Calculations on an O_C center in HfC [I4/mmm] (+1% (001) epitaxial strain, dopant fraction 1/16) with SevenNet-0 (machine-learned potential) yield a substitution energy of -3.9 eV.
With r2SCAN+rVV10, we obtain for a Ge_In center (next to 1 In and 3 Te) in ordered In₀.₇₅Ga₀.₂₅Te₀.₅Se₀.₅ [P3m1] (1 out of 12) (remark: doubtful: it includes the strain energy of another functional's geometry) a substitution energy of 1.4 eV.